DFT results

| crystal | symmetry | method | result |
|---|---|---|---|
| Pm-3m YPt3(111) on P63/mmc Ru(0001), fit 2 | - | r2SCAN+rVV10 | work of separation 4.00 J/m²; shortest distance across 2.58 Å; contact potential -0.873 eV |
| GaAl5O9 | P-3 | DFT (r2SCAN) | shear modulus 151 GPa; Young's modulus 378 GPa |
| NdCd (110) on cubic ZnS (110) | - | r2SCAN+rVV10 | shortest distance across 2.89 Å; interface dipole -0.809 eV |
| CoNi | Pmma | DFT (PBEsol) | volume 10.4 Å³ per atom |